Within r²SCAN, interstitial C at the coincidence interface of Al-terminated θ-CuAl2(001) with N-terminated WC-type TaN(0001) (most stable site, one solute atom per 1.08 nm², matched at 3:15 surface cells, rotated by 15°, TaN strained by 0.1% and -3.7%) (remark: an idealized interface, with no sites tried inside the TaN) is found to have a shortest C-Al distance from the solute of 1.92 Å and a Voronoi polyhedral volume of the C solute atom of 11.8 Å3.